At the r2SCAN on r2SCAN+rVV10 geometries level, a surface Mo atom (bonded to 10 Mo, and to Cl of the adsorbate; level with the adsorbate-free surface's top heavy atom; one of 3 alike) beside reacted SiMe3Cl (split into C3H9Si (on Mo) and Cl (on Mo)) on clean Mo(110) (adsorbed at a surface density of 0.89 × 10¹⁴ per cm²) (remark: other products may be lower) shows a ground-state partial charge on Mo from Bader analysis of 0.10 e and a Q_Bader of Mo (final state, incl. core-hole charge) of -0.32 e.